First-principles data

Q: What does r²SCAN+rVV10 give for monoclinic SrHfTe3 (space group C2/m, No. 12)?
A: The one-dimensional r.m.s. amplitude of vibration of strontium atoms at 0 K is 0.047 Å, the one-dimensional r.m.s. amplitude of vibration of hafnium atoms at 0 K is 0.038 Å and the one-dimensional r.m.s. amplitude of vibration of tellurium atoms at 0 K is 0.041 Å.